Within DFT (r2SCAN), Cd4Sb4AsP3 in C2, No. 5 is found to have a heat of formation of -0.1 eV per atom.
Within DFT (r2SCAN), TiNi8Ga3 in Pmma, No. 51 is found to have a calculated band-gap energy of 0.0 eV.